DFT results

B11 AgTi [P4/nmm] by EAM (force field) -> bulk modulus B0 94 GPa